{"compound": "Sc2TaNbO8", "space_group": "P2", "method": "DFT-PBEsol", "mean separation ⟨d⟩ between scandium and its 8 closest neighbors [Å]": 2.381}